Within LDA, a 2D slab of HfSSe (P3m1, trigonal) (1 ML) is found to have an E_vac − E_VBM of 5.95 eV.
The (010) surface of NbO5V (Cm, monoclinic) (film thickness 9.3 Å) was studied in LAK, where its E_vac − E_VBM equals 7.00 eV.
Within rev-vdW-DF2, a sheet of SnGeSSe (P21/m) (2 layers) is found to have a calculated minimum direct band gap of 1.063 eV.
ordered W0.25Mo0.75 (Cmmm, orthorhombic) was studied in PW91, where its electronic DOS in a window of about ±0.2 eV centered on the Fermi energy equals 0.586 states/eV per atom and its mean Fermi speed equals 7.402 10⁵ m/s.
Within PBE, the neutral V_N defect (site 2 of 4) in HfN3Ti2 (P2/m, monoclinic) (24-atom simulation cell, with respect to the elemental phases) (remark: doubtful) is found to have an E_form of 2.95 eV.
The (11-20) surface of AsO6PbSb (P312, trigonal) (film thickness 5.1 Å) was studied in MACE-MPA-0 (machine-learned potential), where its surface energy equals 0.59 J m⁻².
The As_Te defect (next to 2 Be and 2 Hg) in BeHgTe4Zn2 (Pmm2, orthorhombic) (on 1 of 16 sublattice sites) was studied in PBEsol, where its calculated maximum gap around the Fermi energy equals 0.866 eV and its calculated energy gap between occupied and unoccupied states equals 0.000 eV.
Within HSE06, the N_O defect (site 1 of 4) in Li2Nb2O7Sr (Cmcm, orthorhombic) (on 1 of 14 sublattice sites) (remark: doubtful) is found to have a calculated maximum gap around the Fermi energy of 1.037 eV.